Simulation summary

- InGa7 (space group I4/mmm): hybrid DFT (HSE06) (remark: doubtful: the cell and its end members may not have kept one structure) mixing enthalpy (reference states: In and Ga, both in space group I4/mmm) 25.76 meV atom⁻¹